Simulation summary

Formula & Theory & net spin moment [Bohr magnetons per atom] \\
\hline
trechmannite AgAsS$_{2}$ & r2SCAN+rVV10 & 0.0 \\